DFT results

When the AgTaO3 (101) surface in P4/mbm, no. 127 (6.4 Å thick film) is calculated with DFT (r2SCAN), the ionization energy is 6.38 eV.
We ran DFT (r2SCAN) on the (100) surface of SrTiO3 in P21/m (10.8 Å film) and found that its calculated electronic band gap is 3.80 eV. In experiments on bulk SrTiO3 (Pm-3m), the band gap is 3.2 eV (bulk).
When the VMnFeGa (110) surface in F-43m, no. 216 (8.0 Å thick film) is calculated with DFT (r2SCAN) (remark: doubtful), the magnetization M is 1.01 μ_B/atom.
We ran sX-LDA on Mg2TeCl2 in R-3m, no. 166 and found that its calculated widest gap in the density of states around E_F is 1.506 eV and its calculated electronic gap between occupied and empty levels is 1.506 eV.
When Mg2ZnS3 in Cc, no. 9 is calculated with hybrid DFT (HSE06), the a is 6.837 Å, the unit-cell parameter b is 11.86 Å and the lattice constant c is 6.830 Å.
When Mn4FeNi5 in P4/mmm is calculated with r2SCAN+rVV10 (remark: doubtful: it includes the strain energy of another functional's geometry), the ΔH_f is -0.24 eV per atom.
We ran MS-B86bl on the Ca2RuGa3 (10-10) surface in P63/mmc, no. 194 (14.2 Å thick film) and found that its vacuum work function is 2.52 eV.
We ran DFT (r2SCAN) on the Pt5NiCu6 (001) surface in Immm, no. 71 (11.4 Å thick film) and found that its near-Fermi-level density of states (DOS, window half-width ≈ 0.2 eV) is 0.701 states/eV per atom, its near-E_F spin polarization is -34.62 % and its largest local magnetic moment (spin contribution) is 0.732 μB.
When Ir substituting for Si in cubic CaSiO3 perovskite in Pm-3m (1 in 7) is calculated with TM (remark: doubtful: it includes the strain energy of another functional's geometry), the substitution energy E_sub is 8.28 eV.
When the (110) surface of Ge3Si in P21/m (10.1 Å film, hydrogen-capped) is calculated with DFT-PBEsol, the calculated electronic band gap is 1.14 eV.
When the Fe3Co2Ni7 (001) surface in C2, no. 5 (6.0 Å thick film) is calculated with BEEF-vdW (remark: doubtful), the near-E_F spin polarization is -57.97 %.
We ran DFT-PBEsol on substitutional Cd on the Bi site in USbBi in P4/nmm, no. 129 (on 1 of 8 sublattice sites) and found that its near-Fermi-level density of states (DOS, window half-width ≈ 0.4 eV) is 2.249 states/eV per atom, its net spin magnetisation per cell is 0.002 μB and its largest local magnetic moment (spin contribution) is 1.973 μB.
We ran HISS on a neutral vacant Ca site in Ca2Y3S6 in C2/m, no. 12 (supercell of 33 atoms) and found that its near-Fermi-level density of states (DOS, window half-width ≈ 0.4 eV) is 0.145 states/eV per atom.
When a (100) slab of ScAgGa (thickness ≈ 9 Å, indexed as {11-20} in the underlying hexagonal cell, Au substituted for the outermost Ag) is calculated with BEEF-vdW, the calculated electronic band gap is 0.00 eV.
We ran AM05 on MgScRhPt in P-42m, no. 111 (remark: doubtful: it includes the strain energy of another functional's geometry) and found that its ΔH_f is -0.87 eV per atom.
We ran hybrid DFT (HSE06) on a neutral vacant Se site in Li2SrSe2 in P-3m1, no. 164 (supercell of 30 atoms) and found that its calculated widest gap in the density of states around E_F is 2.066 eV and its calculated electronic gap between occupied and empty levels is 1.459 eV.
When neutral H at an interstitial site in Sr3Fe2O4Cl2 in I4/mmm, no. 139 (supercell of 33 atoms) is calculated with hybrid DFT (HSE06), the net spin magnetisation per cell is 21 μB and the largest local magnetic moment (spin contribution) is 3.379 μB.
When β-BaZrF6 is calculated with revTPSS (remark: doubtful: it includes the strain energy of another functional's geometry), the ΔH_f is -3.84 eV per atom.
When ZnGaNS in Pmc21 is calculated with DFT (r2SCAN), the ΔH_f is -0.62 eV per atom.
When Au4Ag2LiCd2 in Cm, no. 8 is calculated with PET-OMAD-S (machine-learned potential), the atomic volume is 17.0 Å3/atom.
We ran DFT-PBEsol on Cl substituting for S (site 1 of 5) in NaPS3 in P21/m (1 in 24) and found that its calculated electronic gap between occupied and empty levels is 0.416 eV.
When neutral interstitial I in KICl2 in R-3m, no. 166 (pure-element reservoirs, 28-atom supercell) is calculated with PET-OMat-S+D3(BJ) (machine-learned potential), the energy of formation is 0.05 eV.
When the (110) surface of ZrRuRhGa in F-43m (4.4 Å film) is calculated with SCAN+rVV10 (remark: doubtful: it includes the strain energy of another functional's geometry), the specific surface energy is 2.21 J/m².
When the Fr2SnI4 (100) surface in I4/mmm, no. 139 (15.3 Å thick film) is calculated with HISS, the EA is 3.34 eV.
When ordered Cd0.5Hg0.5Ge0.5Si0.5P2 in I-4, no. 82 is calculated with r2SCAN+rVV10, the atomic volume is 21.6 Å3/atom.
We ran DFT (LDA) on CsHg in P-1, no. 2 and found that its near-Fermi-level density of states (DOS, window half-width ≈ 0.4 eV) is 0.683 states/eV per atom.
We ran DFT (r2SCAN) on a neutral vacant Si site (10-fold site) in Mn6B2Si in Immm, no. 71 (supercell of 36 atoms) and found that its near-Fermi-level density of states (DOS, window half-width ≈ 0.4 eV) is 0.716 states/eV per atom, its near-E_F spin polarization is 21.34 %, its net spin magnetisation per cell is 43.17 μB and its largest local magnetic moment (spin contribution) is 2.416 μB.
When In substituting for Ge in Cu2Sb-type MnAlGe in P4/nmm (1 in 8) is calculated with DFT (LDA), the near-Fermi-level density of states (DOS, window half-width ≈ 0.4 eV) is 0.448 states/eV per atom, the near-E_F spin polarization is 3.61 %, the net spin magnetisation per cell is 17.53 μB and the largest local magnetic moment (spin contribution) is 2.422 μB.
When MgPb3TeS2Se in P1 is calculated with hybrid DFT (HSE06) (remark: doubtful: it includes the strain energy of another functional's geometry), the enthalpy of mixing ΔH_mix from the Cm end members MgPb3S3Se and MgPb3Te3Se is 39.28 meV atom⁻¹.
When the Sr2AgZn (110) surface in P4/mmm, no. 123 (5.4 Å thick film) is calculated with DFT-PBEsol, the specific surface energy is 0.55 J/m².
We ran hybrid DFT (HSE06) on the YbCu2Si2 (100) surface in I4/mmm, no. 139 (7.8 Å thick film) and found that its near-Fermi-level density of states (DOS, window half-width ≈ 0.2 eV) is 0.289 states/eV per atom.
When substitutional Tl on the Sn site (site 3 of 5) in CdSn5O6 in P1, no. 1 (on 1 of 15 sublattice sites) is calculated with r2SCAN+rVV10, the calculated widest gap in the density of states around E_F is 0.499 eV and the calculated electronic gap between occupied and empty levels is 0.000 eV.